First-principles data

1. GeAsTe2 in P4/mmm, interstitial Ne: r²SCAN+rVV10 E_bind (single Ne interstitial) -1.58 eV, effective volume of one added neon atom 77.4 Å3, change in the cell's net magnetic moment due to a single neon interstitial 0.00 μ_B